Simulation summary

r²SCAN predicts that K segregated at the Σ5 (310)[001] symmetric tilt grain boundary in fcc Au (substitutional at the most compressed Au site, one solute per 0.54 nm²) (remark: this method missed its lab check) has a dopant or impurity segregation energy, bulk Au substitutional site as zero (negative if trapped) of -0.54 eV.